Computed values

With r2SCAN, we obtain for an O atom (bonded to 2 In and 2 Zn; 3.75 Å from the defect) at an O vacancy holding two H (charge +2; as one H on metal and a hydroxyl; the missing O was bonded to 4 In; nearest metals In at 1.9 Å, In at 2.0 Å, In at 2.4 Å, In at 2.6 Å and In at 3.3 Å) in amorphous In-Zn oxide (In:Zn = 2:1) (remark: not checked against measurements; a learned potential made the glass; includes a lasting rearrangement of the glass; without the cell's charged background, about 0.2 eV higher per unit of positive charge; with the core hole its sign may differ) an initial-state O 1s core-level binding energy shift relative to the O average in the defect-free film of 0.43 eV and an initial-state chemical shift of the O 1s XPS binding energy from the same atom's defect-free value of 0.01 eV.

Calculations on an O atom (bonded to 1 In, 1 Ga and 1 Zn; 3.70 Å from the defect) at an O vacancy with one H 2.6 Å away (charge -1; as H on metal; the missing O was bonded to 1 In and 2 Ga; the metals nearest to the vacant site are Ga at 1.4 Å, In at 1.9 Å, Ga at 2.1 Å, Zn at 3.1 Å and Ga at 3.4 Å) in amorphous indium gallium zinc oxide with an atomic ratio of In:Ga:Zn = 1:4:1 with r2SCAN (remark: not checked against measurements; a learned potential made the glass; metals trap two of the electrons, and in HSE06 such forms are almost never as stable as charge +1; without the cell's charged background, about 0.2 eV higher per unit of positive charge; with the core hole its sign may differ) yield an initial-state O 1s core-level binding energy shift relative to the O average in the defect-free film of -0.23 eV and an initial-state chemical shift of the O 1s XPS binding energy from the same atom's defect-free value of -0.07 eV.

Calculations on an O atom (bonded to 3 In; 2.33 Å from the defect) at interstitial H (charge -1; as H on metal; nearest metals Ga at 1.6 Å, In at 2.3 Å, In at 3.0 Å, Ga at 3.4 Å and In at 3.5 Å) in amorphous In-Ga oxide (In:Ga = 3:1) with r2SCAN (remark: not checked against measurements; a learned potential made the glass; usually not the lowest form at this charge; includes a lasting rearrangement of the glass; without the cell's charged background, about 0.2 eV higher per unit of positive charge; with the core hole its sign may differ) yield an initial-state O 1s core-level binding energy shift relative to the O average in the defect-free film of -0.10 eV and an initial-state chemical shift of the O 1s XPS binding energy from the same atom's defect-free value of -0.16 eV.

Calculations on an O atom (bonded to 1 In, 1 Ga and 2 Zn; 3.51 Å from the defect) at interstitial H (charge +1; as a hydroxyl; nearest metals Zn at 2.3 Å, Zn at 2.4 Å, Ga at 2.8 Å, Zn at 3.1 Å and Ga at 3.2 Å) in amorphous In-Ga-Zn oxide (In:Ga:Zn = 1:1:2) with r2SCAN (remark: not checked against measurements; a learned potential made the glass; without the cell's charged background, about 0.2 eV higher per unit of positive charge; with the core hole its sign may differ) yield an initial-state O 1s core-level binding energy shift relative to the O average in the defect-free film of 0.64 eV and an initial-state chemical shift of the O 1s XPS binding energy from the same atom's defect-free value of 1.12 eV.

With r2SCAN, we obtain for an O atom (of a hydroxyl; neighbours Ga at 2.02 Å (which has 6 O), Zn at 2.08 Å (4 O); H at 0.987 Å; 0.99 Å from the defect) at interstitial H (charge +1; as a hydroxyl; nearest metals Zn at 2.3 Å, Ga at 2.5 Å, Ga at 2.6 Å, In at 2.6 Å and In at 2.9 Å) in amorphous indium gallium zinc oxide with an atomic ratio of In:Ga:Zn = 2:1:3 (remark: not checked against measurements; a learned potential made the glass; without the cell's charged background, about 0.2 eV higher per unit of positive charge; with the core hole its sign may differ) an initial-state O 1s core-level binding energy shift relative to the O average in the defect-free film of 0.63 eV and an initial-state chemical shift of the O 1s XPS binding energy from the same atom's defect-free value of 1.20 eV.

Calculations on an O atom (bonded to 3 Ga; 2.88 Å from the defect) at an O vacancy with two H 4.0 and 5.8 Å away (charge +2; as one H on metal and a hydroxyl; the missing O was bonded to 3 Ga; the metals nearest to the vacant site are Ga at 2.1 Å, Ga at 2.2 Å, Ga at 2.6 Å, Ga at 2.8 Å and Ga at 3.0 Å) in amorphous In-Ga oxide (In:Ga = 1:5) with r2SCAN (remark: not checked against measurements; a learned potential made the glass; includes a lasting rearrangement of the glass; without the cell's charged background, about 0.2 eV higher per unit of positive charge; with the core hole its sign may differ) yield an initial-state O 1s core-level binding energy shift relative to the O average in the defect-free film of 0.03 eV and an initial-state chemical shift of the O 1s XPS binding energy from the same atom's defect-free value of -0.53 eV.

Calculations on an O atom (bonded to 2 In and 1 Ga; 2.57 Å from the defect) at interstitial H (charge -1; as H on metal; nearest metals In at 1.9 Å, In at 2.0 Å, Zn at 2.5 Å, In at 3.0 Å and In at 3.6 Å) in amorphous indium gallium zinc oxide with an atomic ratio of In:Ga:Zn = 10:1:1 with r2SCAN (remark: not checked against measurements; a learned potential made the glass; usually not the lowest form at this charge; without the cell's charged background, about 0.2 eV higher per unit of positive charge; with the core hole its sign may differ) yield an initial-state O 1s core-level binding energy shift relative to the O average in the defect-free film of 0.02 eV and an initial-state chemical shift of the O 1s XPS binding energy from the same atom's defect-free value of -0.15 eV.

Calculations on an O atom (bonded to 3 In and 1 Zn; 3.74 Å from the defect) at an O vacancy (charge 0; the missing O was bonded to 1 In and 3 Zn; nearest metals Zn at 1.5 Å, In at 1.9 Å, Zn at 2.3 Å, Zn at 2.5 Å and Zn at 3.7 Å) in amorphous indium gallium zinc oxide with an atomic ratio of In:Ga:Zn = 2:1:2 with r2SCAN (remark: not checked against measurements; a learned potential made the glass; with the core hole its sign may differ) yield an initial-state O 1s core-level binding energy shift relative to the O average in the defect-free film of -0.12 eV and an initial-state chemical shift of the O 1s XPS binding energy from the same atom's defect-free value of -0.26 eV.